Calculated properties

beryllium telluride (P-3m1, No. 164) | LMBJ (remark: doubtful) | electron effective mass: 0.39 m_0
ordered Si1.5Ge0.5C (Cmc21, No. 36) | SCAN+rVV10 | electron effective mass: 0.30 m_0
germanium oxide (P21, No. 4) | r2SCAN | electron effective mass: 0.47 m_0
zirconium molybdate (C2/m, No. 12), [001] axis strained uniaxially by +1.6% | TASK | electron effective mass: 1.05 m_0
stannic oxide (P63/mmc, No. 194) | PBEsol | electron effective mass: 0.25 m_0; vs measured: SnO2 (P42/mnm): electron mass 0.3 m_e (density-of-states)
K2Li2HfSe4 (C2/m, No. 12) | MGGAC (remark: doubtful) | electron effective mass: 0.55 m_0
SnGe3Se3Te (Pm, No. 6), +2.4% (001) biaxial strain, out-of-plane dimension fixed | LDA | electron effective mass: 0.25 m_0
tetrafluorosilane (C2/c, No. 15) | vdW-DF-cx | electron effective mass: 0.69 m_0
KNa2AgO2 (I4/mmm, No. 139) | PBEsol | electron effective mass: 0.88 m_0
C14H8S6 (P21/c, No. 14) | vdW-DF-cx | electron effective mass: 2.47 m_0
orthorhombic tridymite (SiO2) (C2221), +1% uniaxial strain along [100] | r2SCAN | electron effective mass: 0.56 m_0; vs measured: SiO2 (amorphous): electron mass 0.5 m_e (film, tunnelling effective mass, thermally grown thin oxide, Fowler-Nordheim tunnelling)
GaBN2 (P-4m2, No. 115), [110] axis strained uniaxially by +2% | r2SCAN (remark: doubtful: the result may have an error that comes from the set-up or the analysis) | electron effective mass: 0.46 m_0